{"formula": "single Bi adatom on diamond(111):H with every top C atom bearing one H", "xc": "transition-state theory on rev-vdW-DF2", "remark": "the same calculation in r2SCAN+rVV10 missed its lab check on barriers; a barrier under about 0.01 eV isn't resolved; the prefactor is assumed, and may be tenfold off; only a scale, as the barrier is under 3 kT", "rate per path of hopping in the easiest direction (25 °C) [s⁻¹]": 6.2e+12, "rate per path of hopping in the easiest direction (100 °C) [s⁻¹]": 7.8e+12, "rate per path of hopping in the easiest direction (250 °C) [s⁻¹]": 1.1e+13, "rate per path of hopping in the easiest direction (400 °C) [s⁻¹]": 1.4e+13}
{"formula": "single Nb adatom, θ-TaN(0001) with full NH coverage in place of the next N", "xc": "transition-state theory on RPBE", "remark": "the same calculation in r2SCAN+rVV10 missed its lab check on barriers; the adatom is metastable, as it's lower once it enters or rearranges the surface; it has partly or wholly broken a bond of the surface; an idealized termination; the prefactor is assumed, and may be tenfold off", "rate per path of hopping in the easiest direction (25 °C) [s⁻¹]": 2e-20, "rate per path of hopping in the easiest direction (100 °C) [s⁻¹]": 8.6e-14, "rate per path of hopping in the easiest direction (250 °C) [s⁻¹]": 3.3e-06, "rate per path of hopping in the easiest direction (400 °C) [s⁻¹]": 0.057}